Simulation summary

Crystal & Symmetry & System & Functional & Remark & Highest-frequency Γ mode without LO–TO splitting [cm-1] \\
\hline
Pd$_3$VSe$_4$ & P$\bar{4}$3m & lattice fixed to that of VNi$_3$Se$_4$ & DFT (PBEsol) & without LO-TO splitting & 285 \\
ZrNbSi2As2 & P4mm & - & DFT (PBEsol) & without LO-TO splitting & 383 \\
VNi8 & I4/mmm & - & DFT (PBEsol) & without LO-TO splitting & 290 \\
TlKI$_2$ & R3m & - & WC & without LO-TO splitting & 114 \\
NiCo$_7$Ti$_4$ & P2/m & at 10 GPa & EAM (force field) & without LO-TO splitting & 455 \\
BiSAt & P2$_1$/m & - & BEEF-vdW & without LO-TO splitting & 238 \\
Sn$_2$Rh$_2$Sr & I4/mmm & - & DFT (PBEsol) & without LO-TO splitting & 228 \\
Li$_2$AgPS$_4$ & I$\bar{4}$2m & under +6.75% shear between [100] and [001] & r2SCAN meta-GGA & without LO-TO splitting & 529 \\
TlNaS$_2$ & R$\bar{3}$m & - & DFT (PBEsol) & without LO-TO splitting & 258 \\
CuBiO2 & C2/m & - & r2SCAN meta-GGA & without LO-TO splitting & 662 \\
NaGeP & P6$_3$mc & - & DFT (PBEsol) & without LO-TO splitting & 370 \\
CoTiGe & P6$_3$/mmc & - & HISS & doubtful: a missing or small moment may come from starting with too little spin, or none; without LO-TO splitting & 381 \\
Y$_3$AsTe$_2$ & P$\bar{3}$m1 & under biaxial strain of +1.5% in the (0001) plane, other dimensions fixed & DFT (PBEsol) & without LO-TO splitting & 203 \\
KAgF2 & P63/mmc & - & r2SCAN meta-GGA & without LO-TO splitting & 350 \\
SnGe$_5$Se$_5$Te & P3m1 & - & DFT (PBEsol) & without LO-TO splitting & 191 \\
Co$_6$MoNb & P4/mmm & - & DFT (PBEsol) & without LO-TO splitting & 251 \\
ordered Zn$_{0.5}$Cd$_{0.5}$O & P4/mmm & uniaxial strain ∥ [001]: +3.6%, transverse dimensions constant & r2SCAN meta-GGA & without LO-TO splitting & 420 \\
MnCrNb$_2$ & Fm$\bar{3}$m & uniaxial strain ∥ [001]: +2%, transverse dimensions constant & DFT (PBEsol) & without LO-TO splitting & 261 \\
CaO2 & Cmcm & - & DFT (PBEsol) & without LO-TO splitting & 897 \\
V4C3 & Cmmm & - & DFT (PBEsol) & without LO-TO splitting & 769 \\
WV$_4$Ti & F$\bar{4}$3m & - & SevenNet-l3i5 (machine-learned potential) & without LO-TO splitting & 280 \\
RhSrKF$_6$ & P312 & +0.5% isotropic strain within the (11$\bar{2}$0) plane & DFT (PBEsol) & without LO-TO splitting & 521 \\
SnMg$_3$O & Pm$\bar{3}$m & - & DFT (PBEsol) & without LO-TO splitting & 322 \\
MnSr$_2$O$_3$ & Immm & uniaxial strain ∥ [010]: +1%, transverse dimensions constant & SevenNet-0 (machine-learned potential) & without LO-TO splitting & 416 \\